Calculated properties

- clean (0001) facet of Ru, HfCl4 adsorbed on a full inhibitor layer of octylphosphonic acid (bound by OctPO3H2 → PC8H18O3* + ½ H2; 5.7 per nm²), less one molecule per cell,, 1.57 nm² supercell: transition-state theory on optB88-vdW//r²SCAN+rVV10 (remark: not checked against measurements; the adsorbed precursor has a lower state, perhaps behind a barrier; the reference layer relaxed to a lower form; with estimated vibrations) activation energy of non-dissociative desorption at 250 °C (Arrhenius) 0.74 eV, log10[k_des,mol (s⁻¹)] at 150 °C 7.7, log10[k_des,mol (s⁻¹)] at 250 °C 9.4, log10[k_des,mol (s⁻¹)] at 350 °C 10.5
- m-HfO2(-111) with surface hydroxyls present as bridging OH (2.3 nm⁻²) and terminal OH (2.3 nm⁻²), tetrakis(dimethylamido)hafnium adsorbed on a full inhibitor layer of aniline (bound by aniline + OH* → C6H6N* + H2O; 4.6 per nm²), 1.31 nm² supercell: rev-vdW-DF2//r²SCAN+rVV10 (remark: not checked against measurements) molecular adsorption energy (negative if bound) -0.55 eV
- a-SiO2 slab with 4.1 surface OH per nm², dicarbonyl(cyclopentadienyl)(ethyl)ruthenium adsorbed on a full inhibitor layer of acetic acid (bound by AcOH + OH* → C2H3O2* + H2O; 3.4 per nm²), surface cell area 1.45 nm², p = 10 Pa: transition-state theory on r²SCAN+rVV10 (remark: not checked against measurements; one patch of a glass that a learned potential made; the slab has a lower form; with estimated vibrations) lg θeq for molecular adsorption at 250 °C, with no reactions considered -7.8
- clean (110) facet of W, reaction Hf(NO3)4 → HfN4O12* (with its ring open) at a full inhibitor layer of aniline (bound by aniline → C6H6N* + ½ H2; 2.7 per nm²), surface cell area 1.48 nm², p = 10 Pa: transition-state theory on rev-vdW-DF2//r²SCAN+rVV10 (remark: not checked against measurements; from a constrained structure, not a true saddle; the adsorbed precursor is ionized, so this holds only at about one per cell; the inhibitors move aside, over an unknown barrier; with estimated vibrations) base-10 logarithm of the per-site net rate in s⁻¹ at 150 °C, assuming no competing reactions 4.1, base-10 logarithm of the per-site net rate in s⁻¹ at 250 °C, assuming no competing reactions 4.0, base-10 logarithm of the per-site net rate in s⁻¹ at 350 °C, assuming no competing reactions 4.0